First-principles data

Task: estimate the PBEsol result for rhombohedral BaSrScSbO6 (R3).
Answer: formation energy -2.82 eV per atom